Calculated properties

Q: What does r²SCAN give for Mg5RhAg in P4/mmm?
A: The B$_{0}$ is 60 GPa.